Simulation summary

r²SCAN predicts that the Sr3Al2Ge2(013) surface (space group Immm, No. 71) (Sr termination above Al) has a surface relaxation Δz of the outer Sr atoms (relative to the slab center, outward positive) of -0.27 Å. r²SCAN gives the Ti4C3O(01-12) surface (space group R-3m, No. 166) (a half layer of Ti termination above a half layer of C, a half layer of Ti and CO) a surface relaxation Δz of the outer Ti atoms (relative to the slab center, outward positive) of -0.45 Å. r²SCAN+U gives the trirutile cobalt tantalate(100) surface (3 O termination above CoTa2) a surface relaxation Δz of the outer O atoms (relative to the slab center, outward positive) of 0.08 Å. r²SCAN gives the Sc4Pt3Zn(0001) surface (space group R-3m, No. 166) (a half layer of Zn termination above Sc) a surface relaxation Δz of the outer Zn atoms (relative to the slab center, outward positive) of -0.23 Å. r²SCAN predicts that the FeIr3(110) surface (space group Pm-3m, No. 221) (a half layer of Ir termination above FeIr) has a surface relaxation Δz of the outer Ir atoms (relative to the slab center, outward positive) of -0.17 Å. r²SCAN predicts that the Mg9InBi2(113) surface (space group P4/mmm, No. 123) (Mg9InBi2 termination above Mg9InBi2) has a surface relaxation Δz of the outer Bi atoms (relative to the slab center, outward positive) of 0.01 Å and a surface relaxation Δz of the outer In atoms (relative to the slab center, outward positive) of -0.05 Å. r²SCAN predicts that the SrRhPt(001) surface (space group Imma, No. 74) (a half layer of Pt termination above Sr) has a surface relaxation Δz of the outer Pt atoms (relative to the slab center, outward positive) of -0.22 Å. r²SCAN gives the Ce2WC2(001) surface (space group P4_2/mnm, No. 136) (2 Ce termination above C) a surface relaxation Δz of the outer Ce atoms (relative to the slab center, outward positive) of 0.09 Å. r²SCAN gives the Ca4YS5(001) surface (space group I4/mmm, No. 139) (CaS termination above CaS and YS) a surface relaxation Δz of the outer S atoms (relative to the slab center, outward positive) of 0.03 Å and a surface relaxation Δz of the outer Ca atoms (relative to the slab center, outward positive) of -0.08 Å. r²SCAN predicts that the Bi2GaO5(001) surface (space group C2/c, No. 15) (Ga termination above O) has a surface relaxation Δz of the outer Ga atoms (relative to the slab center, outward positive) of -0.93 Å. r²SCAN+rVV10 gives the Co(C4H6N8)(N3)2(01-1) surface (space group P-1, No. 2) (HN3 termination above CHN3) a surface relaxation Δz of the outer N atoms (relative to the slab center, outward positive) of -0.07 Å and a surface relaxation Δz of the outer H atoms (relative to the slab center, outward positive) of 0.10 Å. r²SCAN predicts that the Ba2SrPt(001) surface (space group Pnna, No. 52) (a half layer of Sr termination above Pt) has a surface relaxation Δz of the outer Sr atoms (relative to the slab center, outward positive) of -0.09 Å. r²SCAN predicts that the (100) surface of La2RhAu (space group Amm2) (ending in half a plane of LaRh over LaAu) has a surface relaxation Δz of the outer Rh atoms (relative to the slab center, outward positive) of -0.33 Å and a surface relaxation Δz of the outer La atoms (relative to the slab center, outward positive) of -0.10 Å. r²SCAN gives the ScPtAl(100) surface (space group Pnma, No. 62) (Sc termination above Al) a surface relaxation Δz of the outer Sc atoms (relative to the slab center, outward positive) of -0.28 Å. r²SCAN predicts that the Ba3ZnO4(0001) surface (space group R-3c, No. 167) (a half layer of O termination above Ba3ZnO3) has a surface relaxation Δz of the outer O atoms (relative to the slab center, outward positive) of -1.69 Å. r²SCAN predicts that a (100) slab of tantalum(V) oxide (Ta2O5) (space group Pmmn, No. 59) (Ta2O5 termination above Ta2O5) has a surface relaxation Δz of the outer Ta atoms (relative to the slab center, outward positive) of -0.06 Å. r²SCAN gives the (011) surface of BaNi2Al5 (space group Immm) (ending in half a plane of Ba over Al) a surface relaxation Δz of the outer Ba atoms (relative to the slab center, outward positive) of 0.00 Å. r²SCAN+U predicts that the Sr2CoSbO6(001) surface (space group C2/m, No. 12) (a half layer of Co termination above O) has a surface relaxation Δz of the outer Co atoms (relative to the slab center, outward positive) of -0.66 Å. r²SCAN gives the Sr2SnMoO6(010) surface (space group P2_1/c, No. 14) (a half layer of O termination above a half layer of O and Sr2SnMoO2) a surface relaxation Δz of the outer O atoms (relative to the slab center, outward positive) of -0.24 Å. r²SCAN+rVV10 predicts that the (100) surface of Bi3AsSe3 (space group P21/m) (ending in Se over Bi) has a surface relaxation Δz of the outer Se atoms (relative to the slab center, outward positive) of 0.09 Å. r²SCAN predicts that the HfNbC2(10-14) surface (space group R-3m, No. 166) (HfNbC2 termination above HfNbC2) has a surface relaxation Δz of the outer C atoms (relative to the slab center, outward positive) of 0.02 Å, a surface relaxation Δz of the outer Hf atoms (relative to the slab center, outward positive) of -0.06 Å and a surface relaxation Δz of the outer Nb atoms (relative to the slab center, outward positive) of -0.16 Å. r²SCAN predicts that the spinel MgRh2O4(100) surface (space group Fd-3m, No. 227) (a half layer of Mg termination above 2 O) has a surface relaxation Δz of the outer Mg atoms (relative to the slab center, outward positive) of -1.29 Å. r²SCAN predicts that the Mn2Ge(11-20) surface (space group P6_3/mmc, No. 194) (Mn2Ge termination above Mn2Ge) has a surface relaxation Δz of the outer Ge atoms (relative to the slab center, outward positive) of 0.18 Å. r²SCAN+rVV10 predicts that the BaSn2O2(OH)2(100) surface (space group P2_1/m, No. 11) (O termination above H) has a surface relaxation Δz of the outer O atoms (relative to the slab center, outward positive) of -0.16 Å.